Simulation summary

- rutile SnO2 (space group P42/mnm), C on O's site, charge +3, spin 1/2, about C1 symmetry, nucleus: Sn with 5 O at 2.00 to 2.04 Å, 2.81 Å from the atom with the most spin: HSE06 hybrid DFT (remark: this charge is never the stable one; a lower, rearranged state exists; the isotropic part lacks core polarization) principal ¹¹⁹Sn hyperfine value (smallest in size) -294 MHz, principal ¹¹⁹Sn hyperfine value (middle in size) -296 MHz, principal ¹¹⁹Sn hyperfine value (largest in size) -405 MHz